Computed values

AuGaClBr₃ [P1]; r2SCAN; Debye temperature (elastic) 75.96 K
MgCo₂Pb [P4/mmm]; r2SCAN; Debye temperature (elastic) 345.9 K
Au₃Ag₆In₂ [C2/m]; r2SCAN; Debye temperature (elastic) 176.0 K
Ac2SeH4 [R-3m]; r2SCAN; Debye temperature (elastic) 298.2 K